Computed values

Compound & Space group & System & Method & V/N [Å³/atom] \\
\hline
Cu$_3$La$_2$PtY$_2$ & No. 25 & Pmm2 order with 50% unlike pairs & MACE-MPA-0 (machine-learned potential) & 24 \\